Computed values

Within DFT (LDA), a neutral O interstitial in Sc4As3Se (Pm-3m) (32-atom cell, from the pure elements) (remark: doubtful: it includes the strain energy of another functional's geometry) is found to have a defect formation energy of -3.0 eV.
Pt3Ti2NiAl9 (R3) was studied in DFT (LDA), where its energy of formation equals -0.5 eV/atom.